Computed values

Calculations on Mn2GaB in Pmn21 with SevenNet-l3i5 (machine-learned potential) yield a volume of 11.0 Å³/atom.